Computed values

MACE-MPA-0+D3(BJ) (machine-learned potential) gives ZrSiN2O in Cc an average volume per atom of 15.3 Å³/atom.